Task: estimate the LDA (VWN) result for fcc LaH3 (-1% axial strain in the [110] direction) (remark: doubtful).
Answer: density of states N(E) averaged over approximately E_F ± 0.2 eV 0.036 states/eV per atom

Task: estimate the r²SCAN+D3(BJ) result for ReNbS2Se2 (space group P-6m2, No. 187).
Answer: density of states N(E) averaged over approximately E_F ± 0.2 eV 0.675 states/eV per atom

Task: estimate the DFT (PBE) result for YP (space group Fm-3m, No. 225).
Answer: density of states N(E) averaged over approximately E_F ± 0.2 eV 0.108 states/eV per atom, shear modulus (VRH average) 61.04 GPa, E_Hill 148.8 GPa, elastic modulus C11 204.9 GPa, elastic modulus C12 29.88 GPa and elastic modulus C44 47.79 GPa

Task: estimate the DFT (PBE) result for Ti3NbSi2Ge2 (space group Pmmm, No. 47) (+1.5% [001] uniaxial strain, lateral dimensions fixed).
Answer: density of states N(E) averaged over approximately E_F ± 0.2 eV 0.643 states/eV per atom, E(ε) − E(0) 2.544 meV per atom and longitudinal stress in uniaxial tension (+) or compression (−) 3.287 GPa

Q: What does DFT (PBE) give for AlMn (space group Pm-3m, No. 221) (+1.5% shear, axes [110] and [001])?
A: The density of states N(E) averaged over approximately E_F ± 0.2 eV is 0.995 states/eV per atom, the avg. Fermi velocity v_F is 2.682 10⁵ m/s, the electron spin polarization in an energy window around E_F is -83.12 %, the maximum site-projected spin moment is 1.844 μB, the E(ε) − E(0) is 0.782 meV per atom and the shear stress τ is 1.338 GPa.
In experiments on unstrained AlMn (τ, P4/mmm), the ordered moment is 1.94 μB (for Mn).

Task: estimate the DFT (PBE) result for cubic perovskite MoBaO3.
Answer: density of states N(E) averaged over approximately E_F ± 0.2 eV 0.395 states/eV per atom

Q: What does DFT (PBEsol) give for Pt2IrPd3Ge3 (space group Pm, No. 6) (+3% equibiaxial strain in (010), other strain components zero)?
A: The density of states N(E) averaged over approximately E_F ± 0.2 eV is 0.377 states/eV per atom and the ⟨σ_∥⟩ (tension positive) is 11.03 GPa.

Q: What does DFT (PBE) give for monoclinic CoGe?
A: The density of states N(E) averaged over approximately E_F ± 0.2 eV is 0.560 states/eV per atom.

Q: What does DFT (PBE) give for VMnNiSi (space group F-43m) (at 16 GPa) (remark: doubtful)?
A: The density of states N(E) averaged over approximately E_F ± 0.2 eV is 0.887 states/eV per atom.

Q: What does rSCAN give for Au2Mn (space group I4/mmm, No. 139) (+1.6% equibiaxial strain in (001))?
A: The density of states N(E) averaged over approximately E_F ± 0.2 eV is 0.339 states/eV per atom, the avg. Fermi velocity v_F is 8.292 10⁵ m/s, the electron spin polarization in an energy window around E_F is -19.10 %, the maximum site-projected spin moment is 4.130 μB, the E(ε) − E(0) is 2.238 meV per atom and the ⟨σ_∥⟩ (tension positive) is 2.070 GPa.
Experimentally, unstrained Au2Mn (tetragonal, I4/mmm) has an ordered moment of 3.04 μB (for Mn, 290 K).

Task: estimate the DFT (r2SCAN) result for fcc Au.
Answer: density of states N(E) averaged over approximately E_F ± 0.2 eV 0.273 states/eV per atom and avg. Fermi velocity v_F 14.19 10⁵ m/s

Task: estimate the DFT (LDA) result for SrRu2SnO6 (space group P4/mmm) (at 8 GPa).
Answer: density of states N(E) averaged over approximately E_F ± 0.2 eV 0.872 states/eV per atom

Q: What does DFT (r2SCAN) give for Al5Hf3 (space group Pmmm, No. 47)?
A: The density of states N(E) averaged over approximately E_F ± 0.2 eV is 0.430 states/eV per atom.

Q: What does DFT (PBEsol) give for AlCo (space group Pm-3m, No. 221) (with the lattice vectors of IrAl)?
A: The density of states N(E) averaged over approximately E_F ± 0.2 eV is 0.600 states/eV per atom, the avg. Fermi velocity v_F is 2.680 10⁵ m/s, the shear modulus (VRH average) is 65.82 GPa, the E_Hill is 156.1 GPa, the elastic modulus C11 is 142.6 GPa and the elastic modulus C12 is 53.02 GPa.
As measured, unstrained AlCo (B2, Pm-3m) has a Young's modulus of 294 GPa.

Q: What does DFT (r2SCAN) give for AuIrMo6 (space group Pm-3, No. 200)?
A: The density of states N(E) averaged over approximately E_F ± 0.2 eV is 1.033 states/eV per atom.

Task: estimate the DFT (PBEsol) result for Pr2CuS4 (space group I4/mmm) (at 2 GPa).
Answer: density of states N(E) averaged over approximately E_F ± 0.2 eV 2.359 states/eV per atom, electron spin polarization in an energy window around E_F 95.49 % and maximum site-projected spin moment 1.883 μB

Q: What does DFT (PBE) give for FeCo (space group Cmmm, No. 65) (+4.5% axial strain in the [100] direction)?
A: The density of states N(E) averaged over approximately E_F ± 0.2 eV is 0.909 states/eV per atom, the avg. Fermi velocity v_F is 3.644 10⁵ m/s, the electron spin polarization in an energy window around E_F is -64.43 % and the maximum site-projected spin moment is 2.590 μB.
As measured, unstrained Fe0.5Co0.5 (alloy) has an ordered moment of 2.9 μB (for Fe, neutron diffraction).

Task: estimate the DFT (PBEsol) result for MAX-phase GaV2N (+2% [0001] uniaxial strain, lateral dimensions fixed).
Answer: density of states N(E) averaged over approximately E_F ± 0.2 eV 0.806 states/eV per atom, E(ε) − E(0) 4.562 meV per atom and longitudinal stress in uniaxial tension (+) or compression (−) 6.019 GPa

Q: What does WC give for CuAl (space group P4/mmm, No. 123) (with the lattice vectors of CuNi)?
A: The density of states N(E) averaged over approximately E_F ± 0.2 eV is 0.307 states/eV per atom.

Q: What does DFT (PBE) give for CoPd2NiGe4 (space group Pm) (-1.5% biaxial strain in the (001) plane, other dimensions held)?
A: The density of states N(E) averaged over approximately E_F ± 0.2 eV is 0.319 states/eV per atom, the E(ε) − E(0) is 7.031 meV per atom and the ⟨σ_∥⟩ (tension positive) is -5.090 GPa.

Q: What does LDA+SOC give for ordered Sn0.5Ge0.5 (space group Pmm2, No. 25) (-1% axial strain in the [010] direction) (remark: doubtful)?
A: The density of states N(E) averaged over approximately E_F ± 0.2 eV is 0.110 states/eV per atom.

Q: What does DFT (r2SCAN) give for a 2D sheet of ordered GeS0.5Se1.5?
A: The density of states N(E) averaged over approximately E_F ± 0.2 eV is 0.116 states/eV per atom.

Task: estimate the optB88-vdW result for NiPtCoFe (space group Pmmm, No. 47) (+1.6% equibiaxial strain in (010), other strain components zero).
Answer: density of states N(E) averaged over approximately E_F ± 0.2 eV 0.765 states/eV per atom, avg. Fermi velocity v_F 3.497 10⁵ m/s, electron spin polarization in an energy window around E_F -53.86 %, maximum site-projected spin moment 2.970 μB, E(ε) − E(0) 8.425 meV per atom and ⟨σ_∥⟩ (tension positive) 6.837 GPa

Task: estimate the r²SCAN+rVV10 result for CuInF2Cl2 (space group P4mm, No. 99) (with the lattice vectors of LuCuF2Cl2).
Answer: density of states N(E) averaged over approximately E_F ± 0.2 eV 0.218 states/eV per atom